DFT results

compound, symmetry, case, method, remark, result
B2 RhIn, -, -2% biaxial strain in the (001) plane, BEEF-vdW, -, density of states within about 0.2 eV of the Fermi energy 0.385 states/eV per atom; ⟨vF⟩ 5.917 10⁵ m/s; ⟨σ∥⟩ (tension positive) 0.025 GPa
trigonal MgRh₃In₂, No. 164, -, HSE06 hybrid DFT, -, density of states within about 0.2 eV of the Fermi energy 0.206 states/eV per atom
B2 PdAl, -, -, DFT (PBEsol), doubtful: two programs disagree under PBEsol, density of states within about 0.2 eV of the Fermi energy 0.316 states/eV per atom; ⟨vF⟩ 9.901 10⁵ m/s; direction-averaged ωp 8.099 eV; orientation-averaged ρλ product 8.023 10⁻¹⁶ Ω m²
BaPdZnAl, R3m, -, rMS-RPBEl, -, density of states within about 0.2 eV of the Fermi energy 0.670 states/eV per atom; ⟨vF⟩ 5.059 10⁵ m/s
tetragonal In₂AsN, No. 123, at 2 GPa, r2SCAN+SOC, -, density of states within about 0.2 eV of the Fermi energy 0.408 states/eV per atom; ⟨vF⟩ 5.100 10⁵ m/s
orthorhombic Sc₂Pd₂Zn, No. 71, on the lattice of Sc2Ni2Zn, HISS, -, density of states within about 0.2 eV of the Fermi energy 0.434 states/eV per atom
TiNiCo4, F-43m, on the lattice of TiIrCo4, DFT (PBEsol), doubtful, density of states within about 0.2 eV of the Fermi energy 1.527 states/eV per atom; degree of spin polarisation around EF -72.99 %; maximum site-projected spin moment 1.437 Bohr magnetons
tetragonal Ag₄SnSb, No. 123, "+1.5% biaxial strain in the (110) plane, other dimensions held", AM05, -, density of states within about 0.2 eV of the Fermi energy 0.335 states/eV per atom; strain energy 5.334 meV/atom; ⟨σ∥⟩ (tension positive) 2.843 GPa
Ca2CuZn3, R-3m, -, DFT-LDA, -, density of states within about 0.2 eV of the Fermi energy 0.560 states/eV per atom
hexagonal VZn₃, No. 194, -, SCAN+rVV10, -, density of states within about 0.2 eV of the Fermi energy 0.342 states/eV per atom; maximum site-projected spin moment 1.263 Bohr magnetons
PdTe5, P2/m, +5.4% shear strain between [100] and [010], r2SCAN meta-GGA, -, density of states within about 0.2 eV of the Fermi energy 0.356 states/eV per atom; strain energy 5.953 meV/atom; shear stress τ 1.286 GPa
rhombohedral Ti₄Rh, No. 166, -, HSE06 hybrid DFT, -, density of states within about 0.2 eV of the Fermi energy 0.698 states/eV per atom
trigonal MoAlN₂, No. 156, -, LAK, -, density of states within about 0.2 eV of the Fermi energy 0.747 states/eV per atom; ⟨vF⟩ 2.292 10⁵ m/s
cubic La₃YO, No. 221, -, DFT (PBEsol), doubtful, density of states within about 0.2 eV of the Fermi energy 0.840 states/eV per atom
Sc3SnC, Pm-3m, -, MS0, -, density of states within about 0.2 eV of the Fermi energy 0.485 states/eV per atom
cubic ZrV₄Mo, No. 216, -, r2SCAN+rVV10, "doubtful: the average over energy may be far from the value at the Fermi level itself, and can even change the other way", density of states within about 0.2 eV of the Fermi energy 1.387 states/eV per atom